Q: What does r²SCAN-D4//ωB97X-D3(BJ) give for the gas-phase dissociative electron attachment e⁻ + Ti(SiMe3)Cl3 → TiCl3 + SiMe3⁻ (remark: not checked against measurements)?
A: The thermochemical threshold energy at 0 K is 1.20 eV.

Task: estimate the DFT-r2SCAN result for the 8 Ga atoms in amorphous multicomponent oxide with In, Ga and Zn cations in a mole ratio of 5:1:3 (melt-quench model no. 4, without defects) (remark: such values missed their lab check; a learned potential made the glass).
Answer: mean size of the quadrupole coupling C_Q of ⁷¹Ga (over all) 14.8 MHz and mean size of the quadrupole coupling C_Q of ⁷¹Ga (over the 6 bonded to 4 O) 14.8 MHz

Task: estimate the optB86b-vdW on r²SCAN geometries result for an Al dopant on a C site (Al_C) in TaC in Fm-3m (Δμ_i ≤ 0 and vacancy E_f ≥ 0 as the only bounds on the rich limits, no limits from other compounds) (remark: not checked against measurements).
Answer: solution energy (Ta-rich, Al from bulk Al) 5.00 eV and solution energy (C-rich, Al from bulk Al) 5.60 eV

Task: estimate the transition-state theory on HSE06-D3(BJ)//r²SCAN+rVV10 result for the reaction SiH4(g) → SiH3* + H* (dissociative adsorption; SiH3 goes to the Ge atom and H to the Si atom) at neighbouring atoms of two dimers in one row (bare Si and bare Ge) on clean Si(001)-2×1 (2.36 nm² cell) (remark: r2SCAN+rVV10 missed its lab check on barriers; a state with two lone dangling bonds may have a lower, spin-polarized form).
Answer: log10 of the rate constant of crossing the barrier in s⁻¹ (from the adsorbed state, 800 °C) 9.5 and log10 of the rate constant of crossing the barrier in s⁻¹ (from the adsorbed state, 1000 °C) 10.0

Task: estimate the ωB97X-D3(BJ) result for gaseous HfOCl⁻ (singlet, anion of: chlorooxohafnium).
Answer: Hirshfeld charge on the Hf atom -0.05 e, Hirshfeld charge on the O atom -0.58 e and Hirshfeld charge on the Cl atom -0.37 e

Q: What does RPBE//rev-vdW-DF2 give for the reaction Sc(CH3NC(CH3)NCH2)Cp2* → ScCp2* + CH3NC(CH3)NCH2* on Al/Sc-terminated Al3Sc(111) (remark: this method puts whole depositions too far uphill)?
A: The reaction energy (each species adsorbed separately) is 0.15 eV.

Q: What does HSE06-D3(BJ)//r²SCAN+rVV10 give for the reaction pyrrole → NC4H4* + H* (by N-H scission) on OH-terminated amorphous HfO2 (6.7 OH nm⁻²) (1.19 nm² supercell) (remark: r2SCAN+rVV10 missed its lab check on barriers; a higher saddle may lie on the way; an approximate top, which may be no true saddle; one patch of a glass that a learned potential made)?
A: The activation barrier (from the adsorbed state) is 0.58 eV and the transition-state energy (relative to the separated reactants) is -0.38 eV.

Task: estimate the RPBE result for L12 TaIr3 (remark: not checked against measurements).
Answer: product ρλ of resistivity and mean free path (constant mean free path) 13.6 ×10⁻¹⁶ Ω m²

Task: estimate the harmonic transition-state theory on optB88-vdW//rev-vdW-DF2 result for the reaction Rh(C2H5)F5* + H* → RhF5* + C2H6* on the Rh(111) surface (remark: the same calculation in rev-vdW-DF2 missed its lab check on barriers; only an estimate, as no saddle converged).
Answer: log10 of the forward rate constant in s⁻¹ (200 °C, per site at unit coverages) -1.9, log10 of the forward rate constant in s⁻¹ (300 °C, per site at unit coverages) 0.8, log10 of the forward rate constant in s⁻¹ (400 °C, per site at unit coverages) 2.7 and log10 of the backward rate constant in s⁻¹ (300 °C, per site at unit coverages) -3.3

Q: What does DFT-PBEsol give for the bcc Mo(110)/melt-quenched MoO2/bcc Mo(110) junction with a MoO2 thickness of about 10 Å (lowest-energy of 3 small samples, layers listed bottom to top, close-packed rows parallel) (remark: the same calculation in r2SCAN missed its lab check; a learned potential made the glass; the film has reacted with the leads)?
A: The rigid work of separation (at the weakest rigid cut) is 2.84 J/m², the relaxed work of separation (at the weakest rigid cut) is 0.99 J/m², the rigid work of separation (between the lower Mo and the MoO2) is 7.40 J/m² and the rigid work of separation (between the MoO2 and the upper Mo) is 6.43 J/m².

Task: estimate the DFT (LDA) result for P21/c Hf0.5Zr0.5O2 with 6.25% of the cations replaced by Ti (film constrained in plane to the (001) net of the polar phase, biaxially strained by -1%, own lowest-energy orientation, alloy modeled by one Hf15Zr15Ti2O64 SQS) (remark: not checked against measurements).
Answer: calculated band gap (counting any defect levels) 3.1 eV

Q: What does transition-state theory on r²SCAN+rVV10 give for the etch step (*O)3SiF + CF4(g) → (*O)2SiF2 + *OCF3 (CF4 breaking the Si-O back bond) on α-cristobalite SiO2(101) with 4.9 single silanols per nm² (1.63 nm² cell) (remark: this method missed its lab check on barriers)?
A: The log10 of the rate of crossing the barrier in s⁻¹ (from the gas at 1 Torr, per free site, 25 °C) is -51.0, the log10 of the rate of crossing the barrier in s⁻¹ (from the gas at 1 Torr, per free site, 250 °C) is -28.2, the log10 of the rate of crossing the barrier in s⁻¹ (from the gas at 1 Torr, per free site, 600 °C) is -15.9, the log10 of the rate constant of crossing the barrier in s⁻¹ (from the adsorbed state, 25 °C) is -44.2 and the log10 of the rate constant of crossing the barrier in s⁻¹ (from the adsorbed state, 250 °C) is -20.2.

Task: estimate the scalar-relativistic ωB97M-V result for an isolated pair of neutral S atoms (lowest electronic state found, relative to the separate atoms) (remark: not checked against measurements).
Answer: interaction energy (0.15 Å apart) 9260.5 eV, interaction energy (0.2 Å apart) 5342.3 eV, interaction energy (0.25 Å apart) 3358.6 eV, interaction energy (0.3 Å apart) 2280.2 eV, interaction energy (0.35 Å apart) 1658.6 eV and interaction energy (0.4 Å apart) 1204.9 eV

Task: estimate the HSE06 ΔSCF on r²SCAN+rVV10 geometries result for a surface O atom (bonded to 2 Zn, and to In of the adsorbate; 0.2 Å above the adsorbate-free surface's top heavy atom) beside the adsorbed product of the step O-InMe2* + H2O → O-InMe(OH)* + CH4 (earlier: InMe3 binds at O-H and loses Me as CH4) on ZnO(0001) (wurtzite, hydroxylated, 5.6 bridging OH/nm²) (θ = 0.92 nm⁻²) (remark: its lab check passed, but had no case like this; the slab has an unscreened polarization field; the slab's own field lowers the top's lines by roughly 0.2 eV against the substrate's; the product may have lower forms).
Answer: core-level O 1s binding energy (from the vacuum level of the adsorbate-free surface, calibrated to one measured line) 532.30 eV and core-level O 1s binding-energy shift (relative to the substrate's own line) -0.81 eV

Q: What does r²SCAN+rVV10 give for tricarbonyl(1,3-cyclohexadiene)ruthenium adsorbed on hydroxylated anatase TiO2(001), with 4.7 terminal OH per nm² (coverage 0.78 per nm², intact) (remark: the real surface's reconstruction is left out)?
A: The shortest hydrogen bond (O-H···O, from the surface's H to the acceptor) is 2.05 Å and the largest change in Ru-C bond length on adsorption is 0.019 Å.

Q: What does r²SCAN on r²SCAN+rVV10 geometries give for the reaction Si-O + H2 → Si-H + H-O of one molecule with one Si-O bond in organosilica glass (SiCOH) with Si:CH3 = 3:1 (model composition Si30C10O55H30) (for one representative 1.61 Å Si–O bond, attacked Si coordinated by 4 O, leaving O by 2 Si, Si–O–Si angle 132°) (remark: barely checked against measurements; the glass is a bond-switching model; probably about 0.2 eV too low, to judge by coupled cluster on molecules)?
A: The transition-state energy (relative to the free gas and the empty glass) is 2.73 eV and the activation barrier (from the molecule's lowest state beside the bond) is 2.76 eV.

Task: estimate the rev-vdW-DF2 result for the reaction CH3NCH2* → CH3NCH* + H* on Si-terminated TiSi(210) (axes b < c < a) (remark: not checked against measurements).
Answer: reaction energy (each species adsorbed separately) 0.25 eV

Q: What does harmonic transition-state theory on r²SCAN+rVV10//rev-vdW-DF2 give for H2O_ads + O_ads → 2 OH_ads on the (111) surface of copper (remark: the same calculation in rev-vdW-DF2 missed its lab check on barriers)?
A: The log10 of the backward rate constant in s⁻¹ (300 °C, per site at unit coverages) is 7.5.

Q: What does r²SCAN+rVV10 give for a gain peak (mostly the symmetric Si-H stretch of SiH2 bonded to Si) in the infrared difference spectrum (after less before, reacting groups only, field normal to the surface, 20 cm-1 line width) of the step Si2H6(g) → Si2H5* + H* (at the two atoms of one dimer (bare Si and bare Si)) on clean Si0.75Ge0.25(001)-2×1 (2.4 nm² cell) (remark: the product may have lower forms)?
A: The harmonic wavenumber is 2181 cm-1.

Task: estimate the B3LYP-D4/C-PCM result for Si cluster model Si(SiH3)3-H undergoing Si-H oxidation by H2O2 in water (microsolvated by 3 additional H2O, c(etchant) = 1 mol/L, oxidation in multiple steps) (remark: this method missed its lab check).
Answer: Gibbs energy rise at 25 °C (between the two points that set ωB97M-V's barrier) 145.9 kJ/mol

Q: What does scalar-relativistic r²SCAN give for the isolated neutral B–La diatomic system (lowest electronic state found, relative to the separated-atom limit) (remark: not checked against measurements; r2SCAN's free La atom has a configuration that isn't the lowest in CCSD(T))?
A: The interaction energy (1.4 Å apart) is 6.404 eV, the interaction energy (1.5 Å apart) is 2.960 eV, the interaction energy (1.6 Å apart) is 0.654 eV, the interaction energy (1.8 Å apart) is -1.776 eV and the interaction energy (2 Å apart) is -2.594 eV.

Q: What does rev-vdW-DF2 give for an ordered monolayer of the thiol C6H6S (R-SH → RS* + ½ H2, R = phenyl) on bare (110)-oriented tantalum surface (remark: this kind of calculation missed its lab check; at one density or more, a packing with broken molecules is lower, so the layer may not last)?
A: The packing density with the lowest energy per molecule (out of 3.72, 4.35 and 5.21) is 3.72 molecules/nm².

Q: What does ωB97M-V/SMD//B3LYP-D4 give for the aqueous cleavage of the In-As bond of InCl2(H2O)-AsH2 (a cluster model of InAs) by HCl (3 further explicit waters, etchant at 1 mol/L, its parts already together, a path on which the metal first binds the new group) (remark: this method missed its lab check; includes the metal's uptake of water; the metal may hold too few waters)?
A: The electronic energy of the reactant complex relative to the separated reactants is -46.3 kJ/mol, the electronic energy of the first transition state relative to the separated reactants (In-Cl forms) is -38.7 kJ/mol, the electronic energy of the first intermediate relative to the separated reactants (with the bond whole and a new group other than water on the metal) is -73.4 kJ/mol, the electronic energy of the second transition state relative to the separated reactants (H transfer) is -11.3 kJ/mol, the electronic energy of the second intermediate relative to the separated reactants (with the bond whole and a new group other than water on the metal) is -67.5 kJ/mol and the electronic energy of the product complex relative to the separated reactants is -51.6 kJ/mol.

Q: What does ωB97M-V//ωB97X-D3(BJ) give for gaseous IrCl2(OH) (name: dichloro(hydroxo)iridium) (remark: not checked against measurements; a ground state's spin is unsure)?
A: The vertical ionization energy is 9.33 eV, the adiabatic ionization energy is 9.24 eV, the vertical electron affinity is 2.15 eV and the adiabatic electron affinity is 3.06 eV.